Calculated properties

compound & space group & case & method & density of states within about 0.4 eV of the Fermi energy [states/eV per atom] & spin polarization ratio near the Fermi energy [%] & M$_{tot}$ per cell [μB] & largest single-site spin moment (m$_{max}$) [μB] \\
\hline
NpSi$_2$ & C2/c, no. 15 & Ca on the Np site, 1/8 substitution & DFT (LDA) & 1.772 & 9.37 & 3.767 & 3.314 \\